DFT results

When Mg2VO3 in P-3m1, #164 is calculated with GGA-PBEsol, the calculated band gap is 0.0 eV.